Computed values

formula  symmetry  system  theory  remark  result
C4H7ClN2Na2O4S  Imma  S vacancy, in equilibrium with the phases into which the crystal would decompose  r2SCAN+rVV10 with HSE06 band edges  -  formation energy with Fermi level at valence band top (charge +1) 1.76 eV; formation energy with Fermi level at valence band top (charge 0) 1.79 eV; formation energy with Fermi level at valence band top (charge -2) 9.69 eV
WMn2Sr3O9  P-3m1  -  r²SCAN  -  site moments (Mn) 3.34 μB; site moments (W) 0.04 μB
(100)-oriented Ag2CaSr2 surface  P4/mbm  top layer Ca, then Ag  r²SCAN  -  work function 2.72 eV
L21 CrRu2Ge  -  chromium–germanium anti-site defect pair, charge: 0  r²SCAN  -  energy to exchange two nearby atoms 1.79 eV
(10-14)-oriented PrTlTe2 surface  R-3m  top layer Te, then TlPr  r2SCAN+rVV10  -  surface energy 0.41 J/m2
BT4  Pmmn  interstitial O, in the growth that favours it most  r2SCAN with HSE06 band edges  further charges may be stable  formation energy with Fermi level at valence band top (charge 0) 1.79 eV; formation energy with Fermi level at valence band top (charge -1) 4.29 eV; formation energy with Fermi level at valence band top (charge -2) 6.38 eV
BeAg2SiSe4  I-4  Al substitutional on Be, in the growth that favours it most  r2SCAN with HSE06 band edges  -  formation energy with Fermi level in mid gap 0.57 eV
RuBiSe  P21/c  Bi vacancy  r2SCAN with HSE06 band edges  further charges may be stable  unpaired electrons (charge 0) 1; unpaired electrons (charge -1) 2
A-lanthanum sesquioxide  -  N–Zr defect pair (N(O)–Zr(La))  PBE0  the host may rearrange around N_O–Zr_La(+5); N_O–Zr_La(+5) may not be converged  transition level above valence band (+5/+3) 1.98 eV
(110)-oriented ordered Cd0.5Zn0.5GeAs2 surface  I-4  top layer CdGeAs2, then As, from the bulk band edges  r²SCAN  -  ionization energy 5.00 eV
baddeleyite-type hafnium(IV) oxide  -  Al–Ta defect pair (Al(Hf)–Ta(Hf))  HSE  -  net spin moment (charge +1) 1 μB; net spin moment (charge 0) 0 μB; net spin moment (charge -1) 1 μB; net spin moment (charge -2) 2 μB
SrCa2BiN  P4/mmm  Ca vacancy, in the growth that favours it most  r2SCAN+rVV10 with HSE06 band edges  -  formation energy with Fermi level at valence band top (charge 0) 2.38 eV; formation energy with Fermi level at valence band top (charge -1) 2.38 eV; formation energy with Fermi level at valence band top (charge -2) 2.40 eV
Hg3CdS4  I-42m  S vacancy, in the growth that favours it most  r2SCAN+rVV10 with HSE06 band edges  further charges may be stable  formation energy with Fermi level in mid gap 0.51 eV
AlGdCl6  C2  -  r2SCAN+rVV10  -  layer net moment 7 μB per formula unit; layer thickness between outermost nuclei 2.76 Å; layer spacing in the crystal 5.79 Å; shortest contact between layers 3.53 Å
In2Te3  Imm2  (010) surface, ending in half a plane of Te over Te and In  r2SCAN+rVV10  -  outer atoms move out from slab middle (Te) -0.23 Å
cobaltite (cobalt arsenide sulfide)  -  (001) surface plane, top layer S, then Co, from the bulk band edges  r²SCAN  -  electron affinity 4.55 eV